First-principles data

band alignment (HSE06, as a correction to r2SCAN+rVV10) run on CsTbTeCl2 (100) surface [P4/mbm, tetragonal] (remark: 4f levels left out) finished: limiting barrier from silicon by HSE06 = 0.06 eV, barrier for holes from silicon by HSE06 at the most stable face = 0.06 eV, barrier for electrons from silicon by HSE06 at the most stable face = 1.18 eV
band alignment (HSE06, as a correction to r2SCAN+rVV10) run on GaVI2Br (010) surface [Cmcm, orthorhombic] (remark: about 0.4 eV less on a face of like energy; the crystal distorts in a learned potential) finished: limiting barrier from silicon by HSE06 = 0.54 eV
band alignment (HSE06, as a correction to r2SCAN+rVV10) run on SrFe2OS2 (011) surface [Pmmn, orthorhombic] finished: limiting barrier from silicon by HSE06 = -0.39 eV, barrier for holes from silicon by HSE06 at the most stable face = -0.39 eV, barrier for electrons from silicon by HSE06 at the most stable face = 1.72 eV
band alignment (HSE06, as a correction to r2SCAN+rVV10) run on Ag2SnTe2S (100) surface [Cmc2_1, orthorhombic] finished: limiting barrier from silicon by HSE06 = -0.40 eV, barrier for holes from silicon by HSE06 at the most stable face = -0.16 eV, barrier for electrons from silicon by HSE06 at the most stable face = -0.40 eV
band alignment (HSE06, as a correction to r2SCAN+rVV10) run on rocksalt MnTe (100) surface (remark: about 0.5 eV more on a face of like energy; a learned potential puts a cut that couldn't be used 0.05 J/m² lower) finished: limiting barrier from silicon by HSE06 = -0.92 eV, barrier for holes from silicon by HSE06 at the most stable face = -0.92 eV
band alignment (HSE06, as a correction to r2SCAN+rVV10) run on CaSnF6 (102) surface [P4_2/mcm, tetragonal] (remark: about 0.3 eV less on a face of like energy) finished: limiting barrier from silicon by HSE06 = 0.48 eV, barrier for electrons from silicon by HSE06 at the most stable face = 0.48 eV
band alignment (HSE06, as a correction to r2SCAN+rVV10) run on Cs3K(TeO3)2 (100) surface [P-1, triclinic] (remark: about 0.7 eV less on a face of like energy) finished: limiting barrier from silicon by HSE06 = -0.18 eV, barrier for holes from silicon by HSE06 at the most stable face = -0.18 eV